Simulation summary

Compound	Symmetry	System	Theory	Remark	Result
GST124	R3m	Cl<sub>Te</sub> (next to 6 Sb), 1 in 28	SOGGA11	doubtful: it includes the strain energy of another functional's geometry	energy of substitution 1.3 eV
AuAg<sub>4</sub>Sn (1 1 0) surface	Amm2	7.7 Å film	PBEsol	doubtful: the cells may differ in a second way, such as a distortion that only some of them made, so their differences needn't come from the stated change	mean density of states in a window of roughly ±0.2 eV centred on E<sub>F</sub> 0.326 states/eV per atom
α-niobium subcarbide	Pnma	Sc<sub>Nb</sub> (site 2 of 2), 1 in 16	r2SCAN+SOC	-	energy of substitution 0.5 eV
LaY<sub>3</sub>Ni<sub>8</sub>	Cm	Vac<sub>Ni</sub><sup>0</sup> (site 3 of 4), 36-atom cell, from the pure elements	r²SCAN	-	E<sub>form</sub> 1.9 eV
TaNi<sub>3</sub>	P6<sub>3</sub>/mmc	Nb<sub>Ta</sub>, 1 in 6	r2SCAN+SOC	-	mean density of states in a window of roughly ±0.4 eV centred on E<sub>F</sub> 0.509 states/eV per atom
SrBe2P2	I4/mmm	-	LDA	-	electron band mass 0.39 m_0
Hf2AlN	R-3m	(11-20) surface, 6.3 Å film	SOGGA	doubtful: it includes the strain energy of another functional's geometry	surface energy per unit area 2.3 J/m²
Sc3Cu3SiGe2	P-62m	(10-10) surface, 5.6 Å film	LDA	-	mean density of states in a window of roughly ±0.2 eV centred on E<sub>F</sub> 0.478 states/eV per atom